Computed values

the reaction CH2CO* → CH2C* + O* on Ru(0001) by RPBE//rev-vdW-DF2 (remark: not checked against measurements) => surface reaction energy ΔE, each adsorbate in its own cell -0.97 eV
clean (110) surface of molybdenum, reaction Mo(C6H6)2 → C12H11Mo* + H* (by C-H scission) at a full inhibitor layer of bis(dimethylamino)dimethylsilane (bound by SiMe2(NMe2)2 → SiC6H17N2* + ½ H2; 2.0 per nm²), lateral cell area: 1.54 nm² by r2SCAN+rVV10 (remark: not checked against measurements; a structure isn't fully relaxed; the inhibitors move aside, over an unknown barrier) => E(adsorbed products) − E(separated reactants) 0.43 eV
C<sub>6</sub>H<sub>6</sub>* + O* → cyclo[CCHCHCHCHCH]* + OH* on the Rh(211) surface by rev-vdW-DF2 (remark: not checked against measurements) => surface reaction energy ΔE, each adsorbate in its own cell 0.12 eV
amorphous SiO2 with 4.1 OH per nm², reaction O-H* + Ru(EtCp)2 → O-Ru(EtCp)* + EtCpH (Ru(EtCp)2 = bis(ethylcyclopentadienyl)ruthenium) at a full inhibitor layer of butanoic acid (bound by nPrCOOH + OH* → C4H7O2* + H2O; 3.4 per nm²), 1.45 nm² cell by optB88-vdW//r2SCAN+rVV10 (remark: not checked against measurements; one patch of a glass that a learned potential made; the slab has a lower form) => E(adsorbed products) − E(separated reactants) 1.33 eV, reaction energy including product desorption, relative to the separated reactants 1.88 eV
reaction Ti(CH3CH(CH3)O)2(NH3)* → Ti(CH3CH(CH3)O)2* + NH3* on N/Ti-terminated TiN(100) by r2SCAN+rVV10//rev-vdW-DF2 (remark: this method puts whole depositions too far uphill) => surface reaction energy ΔE, each adsorbate in its own cell -0.02 eV
dissociation of adsorbed CH3C(CH)N into adsorbed CH3C(C)N and H on Co(0001) by r2SCAN+rVV10//rev-vdW-DF2 (remark: not checked against measurements) => surface reaction energy ΔE, each adsorbate in its own cell 0.29 eV
bond scission of adsorbed SiH<sub>2</sub>CH<sub>3</sub> that gives CH<sub>3</sub>* and SiH<sub>2</sub>* on Si-terminated MoSi<sub>2</sub>(112) with the tetragonal crystal structure by RPBE//rev-vdW-DF2 (remark: not checked against measurements) => surface reaction energy ΔE, each adsorbate in its own cell -0.19 eV
CHCHCC(ads) → CHCCC(ads) + H(ads) on Al-terminated Al<sub>3</sub>Ta(110) by rev-vdW-DF2 (remark: not checked against measurements) => surface reaction energy ΔE, each adsorbate in its own cell 1.33 eV
reaction Mo((CH3)3CN)2(HN(CH3)2)(NH2)* → Mo((CH3)3CN)2(NH2)* + HN(CH3)2* on Mo/N-terminated β-Mo2N(001) by RPBE//rev-vdW-DF2 (remark: this method puts whole depositions too far uphill; the program warned about an electronic state) => surface reaction energy ΔE, each adsorbate in its own cell -0.73 eV
surface step SiH<sub>2</sub>OC(CH<sub>3</sub>)(CHC(CH<sub>3</sub>)(O))* → SiHOC(CH<sub>3</sub>)(CHC(CH<sub>3</sub>)(O))* + H* on the Si-terminated CoSi<sub>2</sub>(111) surface by rev-vdW-DF2 (remark: not checked against measurements) => surface reaction energy ΔE, each adsorbate in its own cell -0.35 eV
the reaction cyclo[CCH(O)CHCCHCH]* → CHCCHCHCCHO* on W(110) by rev-vdW-DF2 (remark: not checked against measurements) => surface reaction energy ΔE, each adsorbate in its own cell -1.70 eV
*NH<sub>3</sub> + *F → *NH<sub>2</sub> + *HF on Cu(111) by RPBE//rev-vdW-DF2 (remark: not checked against measurements) => surface reaction energy ΔE, each adsorbate in its own cell 0.60 eV
bare bixbyite Y2O3(111), ligand transfer O* + SOCl2 → O-SOCl* + Cl*, which hands Cl to a top Y atom (originally bonded to 5 O), 1.94 nm² cell by HSE06-D3(BJ)//r2SCAN+rVV10 (remark: not checked against measurements; the ligand ends on another atom) => reaction energy from the separated reactants to the product, at the best site found -4.28 eV
transfer of one Cl atom from adsorbed Al(Me-amd)Cl<sub>2</sub> to the Al/Ni-terminated NiAl(110) surface to give adsorbed Al(Me-amd)Cl, Me-amd: N,N'-dimethylacetamidinate by RPBE//rev-vdW-DF2 (remark: this method puts whole depositions too far uphill) => surface reaction energy ΔE, each adsorbate in its own cell 0.21 eV
amorphous HfO<sub>2</sub> with 6.7×10¹⁴ OH/cm², reaction [C2H5O]* + HfI4 → I* + [C2H5O]HfI3 at a full inhibitor layer of ethanol (bound by EtOH + OH* → C2H5O* + H2O; 5.9 per nm²), less one molecule per cell,, lateral cell area: 1.19 nm² by rev-vdW-DF2//r2SCAN+rVV10 (remark: not checked against measurements; one patch of a glass that a learned potential made) => reaction energy including product desorption, relative to the separated reactants -0.50 eV
Si(100)-(2×1), with one Cl on each dimer atom, etch step (*Si)2SiCl2 → the surface without it + SiCl2(g) (SiCl2 leaving; once the site has reacted with 1 Cl2), 1.18 nm² cell by rev-vdW-DF2//r2SCAN+rVV10 (remark: r2SCAN+rVV10 missed its lab check on desorption; includes the strain of a crowded layer) => net reaction energy after product desorption 1.15 eV, E<sub>des</sub> of the gaseous product 0.25 eV
CH<sub>3</sub>CH(CH<sub>2</sub>)CH<sub>3</sub>(ads) → CH<sub>3</sub>C(CH<sub>2</sub>)CH<sub>3</sub>(ads) + H(ads) on Al-terminated RuAl(100) by rev-vdW-DF2 (remark: not checked against measurements) => surface reaction energy ΔE, each adsorbate in its own cell 0.45 eV
the reaction IrCl* → Ir* + Cl* on Ir(111) precovered with 16.5 Si per nm², 1.03 nm² cell by r2SCAN+rVV10//rev-vdW-DF2 (remark: this method puts whole depositions too far uphill; the surface itself rearranges; the layer rearranges into a lower form than its reference; an adsorbed state may be short-lived; the layer has a lower arrangement that the search missed; the layer is metastable) => surface reaction energy ΔE, each adsorbate in its own cell -0.43 eV
amorphous TiO<sub>2</sub> with 4.1×10¹⁴ OH/cm², reaction O-H* + Mo(NtBu)2(NMe2)2 → O-Mo(NtBu)2(NMe2)* + HNMe2 (Mo(NtBu)2(NMe2)2 = bis(tert-butylimido)bis(dimethylamido)molybdenum), lateral cell area: 1.46 nm² by optB88-vdW//r2SCAN+rVV10 (remark: not checked against measurements; one patch of a glass that a learned potential made) => E(adsorbed products) − E(separated reactants) -2.63 eV, reaction energy including product desorption, relative to the separated reactants -0.97 eV, by-product desorption energy 1.66 eV
SiBr<sub>2</sub>Cl* → SiBr<sub>2</sub>* + Cl* on the Si-terminated C54-TiSi<sub>2</sub>(111) surface by rev-vdW-DF2 (remark: not checked against measurements) => surface reaction energy ΔE, each adsorbate in its own cell 0.07 eV
the reaction H2* + Cl* → HCl* + H* on Ru/Si-terminated CsCl-type RuSi(110) by optB88-vdW//rev-vdW-DF2 (remark: not checked against measurements) => surface reaction energy ΔE, each adsorbate in its own cell 0.60 eV
amorphous Al2O3 with 7.2 OH per nm², reaction [C6H6N]* + Mo(PhEt)2 → [C6H6N]Mo(PhEt)* + PhEt (Mo(PhEt)2 = bis(ethylbenzene)molybdenum) at a full inhibitor layer of aniline (bound by aniline + OH* → C6H6N* + H2O; 4.5 per nm²), less one molecule per cell,, 1.11 nm² cell by HSE06-D3(BJ)//r2SCAN+rVV10 (remark: not checked against measurements; one patch of a glass that a learned potential made; the slab has a lower form) => reaction energy including product desorption, relative to the separated reactants 1.20 eV
amorphous SiO_x (x = 1.75) in a supercell of composition Si<sub>40</sub>O<sub>70</sub>, reaction Si-O + HF → Si-F + H-O of one molecule with one Si-O bond, scission of a representative 1.62 Å bond, with 4 O around the attacked silicon and 2 Si subtending 125° at the leaving oxygen by r2SCAN on r2SCAN+rVV10 geometries (remark: the same calculation in r2SCAN+rVV10 missed its lab check on reaction energies; the glass is a bond-switching model; the attacked bond doesn't fully break) => overall reaction energy from the free gas molecule and guest-free glass to the product (negative if downhill) 0.40 eV
reaction CHCHCCHCH* → CHCHC* + C<sub>2</sub>H<sub>2</sub>* on Ni-terminated δ-Ni<sub>2</sub>Si(100) (axes b < a < c) by RPBE//rev-vdW-DF2 (remark: not checked against measurements) => surface reaction energy ΔE, each adsorbate in its own cell 0.52 eV